- amorphous mixed oxide of indium, gallium and zinc in the atomic proportions 1:1:4, Ga atom (neighbours O at 1.83, 1.85 and 1.87 Å; H at 1.61 Å; nearest metal Zn at 2.97 Å; 1.61 Å from the defect) at an O vacancy holding one H (charge -1; as H on metal; the missing O was bonded to 1 In, 1 Ga and 2 Zn; nearest metals Ga at 1.9 Å, Zn at 2.1 Å, In at 2.4 Å, Zn at 2.6 Å and In at 3.3 Å): r2SCAN (remark: such values missed their lab check; a learned potential made the glass; it may ionize in a larger cell; metals trap two of the electrons, and in HSE06 such forms are almost never as stable as charge +1; the sign means little, as η is near 1) ⁷¹Ga quadrupole coupling C_Q (eQV_zz/h) -7.1 MHz, asymmetry parameter η of the electric field gradient tensor 0.97
- fluorinated α-Al₂O₃(0001) with 10.2×10¹⁴ F/cm², reaction Al* + PEt3(g) → Al(PEt3)* at a top Al atom (originally bonded to 3 F and 3 O), on a reconstructed surface, cell area 1.37 nm²: r2SCAN+rVV10 (remark: not checked against measurements; the surface has many rebuilt forms, and lower ones may exist) reaction energy for uptake of the ligand -2.33 eV
- HfO₂, Hf recoil, monoclinic P2_1/c baddeleyite structure with a < b < c and β = 99°, CN = 7 (O), 192-atom cell, 0 K, knock-on about 3° from the direction straight at one bonded neighbour, 3° off aiming at a bonded neighbour, 112° to [001], line of flight 0.2 Å from the O atom 2.0 Å in front: r2SCAN molecular dynamics peak kinetic energy of the most energetic secondary recoil for a primary recoil of 11.9 eV 1.3 eV, peak kinetic energy of the most energetic secondary recoil for a primary recoil of 17.2 eV 2.1 eV, peak kinetic energy of the most energetic secondary recoil for a primary recoil of 20.6 eV 2.5 eV, peak kinetic energy of the most energetic secondary recoil for a primary recoil of 24.8 eV 3.3 eV, peak kinetic energy of the most energetic secondary recoil for a primary recoil of 29.7 eV 4.1 eV, peak kinetic energy of the most energetic secondary recoil for a primary recoil of 35.7 eV 5.2 eV
- gaseous AlMe2(NC4H8), name: dimethyl(pyrrolidino)aluminium: ωB97M-V//ωB97X-D3(BJ) N 2p contribution to the orbital from which the electron is removed in vertical ionisation 71 %, H 1s contribution to the orbital from which the electron is removed in vertical ionisation 13 %, C 2p contribution to the orbital from which the electron is removed in vertical ionisation 7 %, Al 3p contribution to the orbital from which the electron is removed in vertical ionisation 6 %, RMS radius of the vertically ionized orbital 1.5 Å
- clean (111) surface of aluminum, band of the Mo-F stretch of F bonded to Al and Mo (the 2nd highest in wavenumber of 3 such; one mode per cell) at the reacting site after the step MoF6 → MoF5* + F*, 1.1 nm² supercell: rev-vdW-DF2 (remark: not checked against measurements; the product may have lower forms) surface-normal component of the infrared intensity per cell 0.8 km/mol
- HfSiO₄ [I4₁/amd, no. 141], P–F defect pair (P_{Si}–F_{O}), charge -1, spin 1/2, about C1 symmetry, nucleus: F with 2 Hf at 2.06 to 2.21 Å and 1 O at 2.36 Å, part of the defect, 2.65 Å from the atom with the most spin: HSE06 (remark: this charge is never the stable one) N↑ − N↓ in the atom's Voronoi cell 0.030 electrons, net s-electron spin within the atom's projector augmented-wave sphere 0.002 electrons, PAW-sphere p spin population of the atom 0.006 electrons
- amorphous Si3N4 with 4.3 NH2 and 4.3 NH per nm², reaction N-H* + InMe3 → N-InMe2* + CH4 (first ligand exchange), 1.16 nm² cell: rev-vdW-DF2//r2SCAN+rVV10 (remark: not checked against measurements; one patch of a glass that a learned potential made) pre-reaction adsorption energy (negative = energetically favorable) -1.09 eV, final-state energy with the by-product desorbed, referenced to the isolated reactants (best site found) -1.64 eV
- α-cristobalite SiO2(101) with 4.9 single silanols per nm², reaction O-AlH2(NEtMe2)* + H2O → O-AlH(OH)(NEtMe2)* + H2 (co-reactant's ligand exchange; following O-H* + AlH3(NEtMe2) → O-AlH2(NEtMe2)* + H2; the grafted Al is bonded to one O of the surface), 1.63 nm² cell: r2SCAN+rVV10 calculated thin-slab band gap including surface states before the reaction 5.65 eV, calculated E_gap (thin slab, incl. surface states, TS) 5.62 eV, calculated post-reaction bandgap of the thin slab with surface states included and any volatile product desorbed 5.94 eV
- wurtzite AlN [P6₃mc, no. 186], Y–Mg defect pair (Y_{Al}–Mg_{Al}), charge +1, spin 1, about C1 symmetry, nucleus: Al with 4 N at 1.85 to 1.91 Å, 1.91 Å from the atom with the most spin: HSE06 (remark: the isotropic part lacks core polarization) isotropic ²⁷Al HFCC -13.5 MHz, ²⁷Al dipolar hyperfine coupling b (A_∥ = a_iso + 2b) 0.76 MHz
- NbN [P6̄m2, no. 187], Re interstitial: r2SCAN Re Bader charge -0.01 e, μ(Re) 0 μ_B, trace of the relaxation volume tensor 25.8 Å³, d_min(Re-N) 1.83 Å, d_min(Re-Nb) 2.36 Å
- wurtzite GaN [P63mc], Ge on Ga's site next to Li on Ga's site, in its lowest form at each charge: HSE06 (remark: not checked against measurements) defect level E(0/-1) − E_v, hydrostatic strain with ΔV/V₀ = -1.5% 0.802 eV, defect level E(0/-1) − E_v, hydrostatic strain with ΔV/V₀ = +1.5% 0.853 eV, (0/-1) charge transition level above the VBM at -2% biaxial strain in the (001) plane 0.655 eV, (0/-1) charge transition level above the VBM at +2% biaxial strain in the (001) plane 0.832 eV, CTL (0/-1) from the valence band edge at -1% strain, [100] uniaxial loading, most favourable orientation 0.764 eV, CTL (0/-1) from the valence band edge at +1% strain, [100] uniaxial loading, most favourable orientation 0.818 eV
- pre-reaction complex of the gas-phase ligand exchange Hf(CH₃)₂I₂ + Al(CH₃)₃ → Hf(CH₃)₃I + Al(CH₃)₂I, singlet spin state: ωB97X-D3(BJ) ΔS(298 K, 1 bar) relative to separated reactants -208.3 J/(mol K), length of the extra hafnium-aluminum bond connecting the two reaction partners 2.64 Å, Hf-Al Mayer bond order (extra bond between the reactants) 0.29, length of the extra hafnium-carbon bond connecting the two reaction partners 2.56 Å, Hf-C Mayer bond order (extra bond between the reactants) 0.45, length of the extra carbon-aluminum bond connecting the two reaction partners 2.03 Å
- InAl3As4 [P-43m], Ti on In's site, an ordered alloy: HSE06 (remark: this method missed its lab check on levels) spectral width of the emission at T = 300 K (h⁺ capture, initial q = -1) 0.21 eV
- Si₀.₅Ge₀.₅(100)-2×1 with one Cl saturating the dangling bond of each dimer atom, etch step H(g) → H (on the site's neighbour Si), with the surface's Ge-Si parted (the first reaction of H• near the Ge-Si back bond of (*Si)2(*SiCl)GeCl), near the site: one Si that starts bonded to Si at 2.34, Ge at 2.39, Ge at 2.40 and Ge at 2.40 Å, 1.22 nm² cell: HSE06-D3(BJ)//r2SCAN+rVV10 (remark: not checked against measurements; one random arrangement of the alloy) energy of adsorption before reaction (negative = favourable) -0.03 eV, energy change on forming the product from the separated reactants -1.06 eV
- indium substituting for aluminum near the interface of amorphous Al₂O₃ on amorphous InGaZnO₄, 2.0 Å from interface 2 in a-Al₂O₃, coordinated by 4 O: HSE06 (remark: one site in one model; shallow levels aren't counted) stable charge state q for any E_F in the a-InGaZnO₄ gap 0.00 e
- cubic ZnSe, Be at the Zn position, uncharged: HSE06 (partly with r2SCAN force constants) + T-matrix (remark: not checked against measurements; a lower structure may have been missed; this charge state may not be the stable one) lowest resonant phonon-scattering frequency, sharp or broad, from the scattering phase shifts 3.1 THz
- CuAl₂ [I4/mcm, no. 140], chlorine atoms randomly occupying aluminum lattice sites, Al-site fraction 18%, overall site fraction 11.9/100: r2SCAN on PBEsol geometries (remark: the lattice partly rebuilt itself on relaxing; a cell changed shape, which a film might not allow) approximate percentage of the projected density of states at E_F on Cu atoms 55 %, approximate percentage of the projected density of states at E_F on Al atoms 37 %, approximate percentage of the projected density of states at E_F on Cl atoms 8 %
- ordered Mg₀.₁₂₅Zn₀.₈₇₅Se [F4̄3m, no. 216], Si interstitial, alloy with ordered site occupancies: DD-RSH-CAM (remark: a lower state may be missing; a charge may not be stable; a further charge may be stable; this method missed its lab check) lowest charge state that is stable -2 e
- WO(OH)₂Cl₂ + H₂O → WO(OH)₃Cl + HCl (gas-phase protonolysis): transition-state theory with Eckart tunneling on ωB97M-V//ωB97X-D3(BJ) (remark: this method missed its lab check on rates) log₁₀ reaction probability per collision (100 °C, high-pressure limit) -5.2, log₁₀ reaction probability per collision (200 °C, high-pressure limit) -5.1, log₁₀ reaction probability per collision (300 °C, high-pressure limit) -5.0, log₁₀ reaction probability per collision (400 °C, high-pressure limit) -4.9
- SiHCl₃* → SiCl₃* + H* reaction on tmm-precovered (2.1 tmm/nm²) RuSi(110) of CsCl type with Ru/Si termination, 0.97 nm² cell, tmm: trimethylenemethane: harmonic transition-state theory on RPBE//rev-vdW-DF2 (remark: it may split as it lands; a lower path may have been missed; may be too fast, as any rise to the separated fragments isn't counted; the reactant is unbound in this method, so this means little) decadic logarithm of the forward rate coefficient in s⁻¹ at 200 °C 7.0, decadic logarithm of the forward rate coefficient in s⁻¹ at 300 °C 7.9, decadic logarithm of the forward rate coefficient in s⁻¹ at 400 °C 8.5
- LiF surface with (100) orientation, reaction Li* + F* + Hdmae(g) → Li vacancy + Li(dmae)(g) + HF(g) (dmae = 2-dimethylaminoethoxide) at a top Li atom (originally bonded to 5 F), surface unit cell of 1.18 nm²: RPBE//r2SCAN+rVV10 (remark: r2SCAN+rVV10 missed its lab check on which materials etch) overall reaction energy, normalized per atom removed 3.64 eV
- Ru [Fm3̄m, no. 225], uniaxial tension along [100] superimposed on a constant hydrostatic tensile stress of 2 GPa, other stress components relaxed, stress and strain relative to the hydrostatic state: r2SCAN ρv² of the slowest elastic wave at 5% elongation 120.8 GPa
- W monomer on Mo(110) with a quarter of the first-layer atoms replaced by Pb: r2SCAN+rVV10 (remark: the adatom is metastable, as it's lower once it enters or rearranges the surface; the added element's arrangement is assumed) energy change for site exchange with a surface atom -2.642 eV
- V_O with added N near the a-HfO₂/a-InGa₃Zn₂O₈ interface, 2.0 Å into the a-HfO₂ from interface 1: HSE06 (remark: one site in one model; includes a wider rearrangement of the stack; a lower state of another sort isn't counted; a lower structure may be missing; not checked against measurements) E_b(N) at constant q = +2 (vs. free N atom, E_b > 0 means bound) 1.25 eV, binding energy with respect to atomic N (positive = exothermic binding) at E_F = E_C of amorphous InGa₃Zn₂O₈ 2.33 eV
- adsorbed SiH₂I₂ on the Ni-terminated δ-phase Ni₂Si(100) slab (lattice parameters b < a < c) with a preadsorbed CH₂CHCH₂ coverage of 2.9 nm⁻², 1.05 nm² surface supercell: rev-vdW-DF2 (remark: this method missed its lab check on clean surfaces; the layer rearranges into a higher form than its reference, and a lower one may exist; it may split as it lands) adsorption energy, with more negative values meaning stronger binding -1.41 eV
- added germanium atom in amorphous SiOₓ at x = 1.5, charge +2, Fermi level at the gap centre, ⟨lowest-energy site⟩ averaged over the simulation cells: r2SCAN (remark: not checked against measurements; the glass is a bond-switching model) solution energy relative to bulk Ge 5.27 eV, formation energy with μ_Ge set to the energy of an isolated Ge atom 1.39 eV
- hydroxylated anatase TiO₂(001) surface (4.7 terminal OH/nm²), O atom (in C4H9O; bonded to C, and to Ti of the surface; accepting an H bond from O) of the adsorbed product of the step OH* + tBuOH → OtBu* + H2O, adsorption density 0.78 nm⁻²: HSE06 ΔSCF on r2SCAN+rVV10 geometries (remark: not checked against measurements; the real surface's full reconstruction is left out; the product may have lower forms) core-level O 1s binding-energy shift (relative to O bonded to H and C in gaseous tBuOH) -1.71 eV
- the reaction (Cp)* + O* → cyclo[CCHCHCHCH]* + OH* on Ir(100): RPBE//rev-vdW-DF2 E_a relative to separately adsorbed reactants 1.15 eV
- indium-doped wurtzite GaN (16.7% of cation sites), film orientation (0001), biaxial strain +1%, one Ga₄₀In₈N₄₈ SQS, switching path: uniform, via layered hexagonal: r2SCAN (remark: not checked against measurements) polarisation switching barrier 498.4 meV per formula unit, relative energy of the reversed state (initial state = 0, dopants not redistributed) 0.1 meV per formula unit, P_sp (half the switching charge along c) 124.3 μC cm⁻²
- polar orthorhombic (Pca21) ZrO2 with Al on 12.5% of the cation sites and compensating vacancies on 3.12% of the O sites, (111) film at 0% biaxial strain, one quasi-random Zr28Al4O62 cell: r2SCAN+rVV10 (remark: the polar phase is strongly distorted) cell volume normalized per cation site 33.34 Å³, ⟨δ_polar⟩ of the anions from fluorite sites 0.170 Å, (σ_xx + σ_yy)/2 with z along the plane normal, tensile positive -0.2 GPa
- Na atom occupying an W site in amorphous W₃₉Si₂₃N₃₈, average over sites: PBEsol on r2SCAN geometries (remark: not checked against measurements; a learned potential made the glass; only 2 sites gave a value; sites were chosen for an easy hop of the host's atom) migration barrier into a neighboring W vacancy 0.59 eV
- Si-Si cleavage by F⁻(aq) in SiGe modeled as the Si(OH)₃-Si(SiH₃)(GeH₃)₂ cluster, associative pathway, 3 additional explicit waters, etchant concentration 1 mol/L: ωB97M-V/SMD//B3LYP-D4 (remark: this method missed its lab check) gas-phase electronic term ΔE‡_gas of the Gibbs energy of activation at 25 °C -135.7 kJ mol⁻¹, continuum solvation component of the Gibbs free energy barrier at 25 °C 86.8 kJ mol⁻¹, vibrational zero-point term in the activation Gibbs energy at T = 25 °C 18.7 kJ mol⁻¹, ΔH_therm contribution to ΔG‡(25 °C) -6.5 kJ mol⁻¹, entropic component of the activation free energy (−TΔS, 25 °C) 73.1 kJ mol⁻¹